Calculated properties

Q: What does AM05 give for CsRbBrI (P4/mmm, no. 123) (-3% uniaxial strain along [100])?
A: The ⟨ε∞⟩ is 2.704 and the orientationally averaged refractive index in the long-wavelength limit is 1.644.

Q: What does DFT-r2SCAN give for C10Cl4N4S4 (P21/c, no. 14)?
A: The ⟨ε∞⟩ is 3.786 and the orientationally averaged refractive index in the long-wavelength limit is 1.946.